Simulation summary

[HSE] cubic Bi3Ba (Pm-3m), (311) face, 6.1-Å-thick slab: density of states within about 0.2 eV of the Fermi level = 0.308 states/eV per atom
[r²SCAN] orthorhombic Ni2Y5As (Fmmm), neutral As-site vacancy (VAs), 32-site supercell: density of states within about 0.4 eV of the Fermi level = 0.843 states/eV per atom
[GGA-PBEsol] rhombohedral Zr2HfAl4C6 (R-3m): formation energy = -0.5 eV/atom
[GGA-PBEsol] orthorhombic Al3Ni2CoZr2Hf (Amm2): formation energy = -0.6 eV/atom